Computed values

We ran r2SCAN on the (100) facet of Pd$_2$LaGe$_2$ in I4/mmm, tetragonal (slab thickness = 4.3 Å) and found that its surface energy is 1.2 J/m².

When the (11$\bar{2}$0) facet of VHfN$_2$ in P$\bar{6}$m2, hexagonal (slab thickness = 4.4 Å) is calculated with PBE, the work function is 3.5 eV.

We ran SevenNet-0 (machine-learned potential) on the neutral O vacancy (V$_\text{O}$) (site 2 of 4) in ordered Ge$_{0.5}$Si$_{0.5}$O$_2$ in P2$_1$, monoclinic (pure-element reservoirs, 24-atom supercell) and found that its formation energy is 3.4 eV.

We ran LAK on the (10$\bar{1}$0) facet of α-quartz SiO$_2$ in P3$_1$21, trigonal (slab thickness = 10.0 Å) (remark: doubtful: it includes the strain energy of another functional's geometry) and found that its surface energy is 2.2 J/m². Experimentally, it has a surface energy of 1 J/m² (quartz, single crystal, (10-10) face).

We ran PBE on N substituting for O (site 4 of 6) in Mg3CdZn2O6 in P3m1 (1 in 18) (remark: doubtful) and found that its net spin moment of the cell is 0.314 μB and its largest spin moment on one atom is 0.097 μB.

We ran PBE on the (110) facet of TiZr$_2$N$_3$ in I4/mmm, tetragonal (slab thickness = 6.8 Å) and found that its mean distance to the nearest neighbour is 2.156 Å, its distance between the film's outermost nuclei is 4.701 Å and its shortest distance between two atoms is 2.005 Å.

We ran r2SCAN on the (001) facet of NiSi in Pmmn, orthorhombic (slab thickness = 14.0 Å) (remark: doubtful: it includes the strain energy of another functional's geometry) and found that its surface energy is 2.1 J/m².

We ran PBEsol on a neutral O vacancy (site 3 of 3) in WTi3O8 in Cmmm (24-atom cell, from the pure elements) and found that its formation energy is 5.7 eV.

We ran PBEsol on the (001) facet of B-Ta$_2$O$_5$ (slab thickness = 13.4 Å) and found that its ionization potential is 8.4 eV.

We ran vdW-DF-cx on M-type TaLuO$_4$ in C2/c, monoclinic and found that its calculated widest gap near the Fermi level is 3.876 eV and its calculated gap between filled and empty levels is 3.876 eV.

When ordered Mg$_{0.5}$Cd$_{0.5}$ZrNi$_2$In in Amm2, orthorhombic is calculated with PET-OMat-S (machine-learned potential), the bulk modulus is 101 GPa.

When neutral Ge on the Ti site (Ge$_\text{Ti}$) in TiMg$_2$GeO$_6$ in R3, rhombohedral (simulation box of 40 atoms) is calculated with PBEsol, the mean outward shift of the defect site's first shell of neighbours is -0.038 Å and the largest shift of a host atom is 0.051 Å.

We ran PBE on ordered NiHf$_{0.5}$Ti$_{0.5}$O$_3$ in R3, rhombohedral and found that its bulk modulus is 165 GPa.

We ran LDA (VWN) on a two-dimensional (2D) nanosheet of PtS$_2$ in P$\bar{3}$m1, trigonal (number of layers: 1) (remark: doubtful) and found that its hole mass (harmonic mean over directions) is 0.735 m_e.

We ran PBE on Sc on the Zr site (Sc$_\text{Zr}$) in Zr$_4$H$_7$O in P$\bar{4}$3m, cubic (1/8 substitution) (remark: doubtful) and found that its density of states within about 0.4 eV of the Fermi level is 0.219 states/eV per atom.

We ran PBEsol on the (010) surface of alpha-PbF2 in Pnma (7.8 Å film) and found that its electron affinity is 2.2 eV.